Calculated properties

## one-layer CuGaP₂Se₆ sheet adopting the CuInP₂S₆ structure, relaxed from a polar start, dipole pointing up
PBEsol results
remark: not checked against measurements; another form is lower than the polar one
lattice constant: 6.276 Å
distance between the top and bottom atomic planes: 3.39 Å
out-of-plane dipole moment per unit area P_2D (positive upward): 2.94 pC/m
electrostatic potential difference (top vacuum minus bottom vacuum): 0.332 V